Calculated properties

## Mo [Im-3m], step along [01-1] (that of faces tilted towards (111)) on the (211) surface, unreconstructed, one layer high, from the vicinal (433) surface with terraces 6.3 Å wide
RPBE on rescaled PBEsol geometries results
remark: such dipoles came out smaller than the few measured ones
step dipole moment per period (positive if it lowers the work function): 0.116 D

## rhodium metal [Fm-3m, #225], step along [011] on the (100) surface, unreconstructed, one layer high, from the vicinal (11 -1 1) surface with terraces 14.7 Å wide
RPBE on rescaled PBEsol geometries results
remark: such dipoles came out smaller than the few measured ones
step dipole moment per period (positive if it lowers the work function): 0.098 D

## iridium [Fm-3m, #225], A step (close-packed, with a square microfacet) on the (111) surface, unreconstructed, one layer high, from the vicinal (335) surface with terraces 8.6 Å wide
LDA on rescaled PBEsol geometries results
remark: such dipoles came out smaller than the few measured ones
step dipole moment per period (positive if it lowers the work function): 0.083 D

## cobalt [P6_3/mmc, #194], open step along [1-100] on the (0001) surface, unreconstructed, one layer high, from the vicinal (11-26) surface with terraces 3.7 Å wide, mean of two alternating steps
DFT-PBEsol results
remark: such dipoles came out smaller than the few measured ones
step dipole moment per period (positive if it lowers the work function): 0.330 D

## Ru [P63/mmc], step along [-12-10] on the (10-10) surface, unreconstructed, terrace ending in a close pair of planes, one layer high, from the vicinal (40-41) surface with terraces 16.9 Å wide, second lowest-energy edge termination in PBEsol, whose least coordinated atom is Ru with 6 neighbours
r2SCAN+rVV10 on rescaled PBEsol geometries results
remark: run without spin, though a magnetic state lies lower; such dipoles came out smaller than the few measured ones
step dipole moment per period (positive if it lowers the work function): 0.313 D

## ruthenium aluminide [Pm-3m, #221], step along [001] on the (110) surface, unreconstructed, one layer high, from the vicinal (430) surface with terraces 14.7 Å wide, second lowest-energy edge termination in PBEsol at midway chemical potentials, whose least coordinated atom is Ru with 8 neighbours, with 0.5 fewer Al atoms per period than the crystal and its terraces would have
LDA on rescaled PBEsol geometries results
remark: such dipoles came out smaller than the few measured ones
step dipole moment per period (positive if it lowers the work function): 0.121 D

## cobalt disilicide, B step (close-packed, with a triangular microfacet) on the (111) surface, fluorite structure, unreconstructed, terrace ending in a whole Si-Co-Si layer, one layer high, from the vicinal (110) surface with terraces 4.3 Å wide, second lowest-energy edge termination in PBEsol at midway chemical potentials, whose least coordinated atom is Si with 3 neighbours, with 1 more Si atom per period than the crystal and its terraces would have
DFT-PBEsol results
remark: such dipoles came out smaller than the few measured ones
step dipole moment per period (positive if it lowers the work function): 0.103 D

## titanium mononitride [Fm-3m, #225], B step (close-packed, with a triangular microfacet) on the N-ended (111) surface, unreconstructed, one layer high, from the vicinal (553) surface with terraces 11.2 Å wide, lowest-energy edge termination in PBEsol at midway chemical potentials, whose least coordinated atom is N with 3 neighbours, with 0.67 fewer N atoms per period than the crystal and its terraces would have
r2SCAN+rVV10 on rescaled PBEsol geometries results
remark: such dipoles came out smaller than the few measured ones
step dipole moment per period (positive if it lowers the work function): 1.695 D